Simulation summary

A copper-on-scandium substitution (Cu_Sc) in wolframite-type ScTaO4 (1/4 substitution) was studied in HSE, where its ΔE_sub equals 9.7 eV.
Within PET-MAD-S 1.6 (machine-learned potential), the (11-20) surface of Sr2NH in R-3m (13.2 Å film) is found to have a γ_surf of 1.0 J/m2.
Within SG4, Hf5TaRu6 intermetallic in Immm (remark: doubtful: it includes the strain energy of another functional's geometry) is found to have a ΔEf of -0.7 eV atom⁻¹.
An indium-on-palladium substitution (In_Pd) in Co3Pd2 intermetallic in P63/mmc (x_In = 6.25%) was studied in r²SCAN, where its mean density of states in a window of roughly ±0.4 eV centred on EF equals 0.735 states/eV per atom, its electron spin polarization in an energy window around EF equals -63.18 %, its net spin magnetisation per cell equals 50.31 μB and its maximum site-projected spin moment equals 2.158 μB.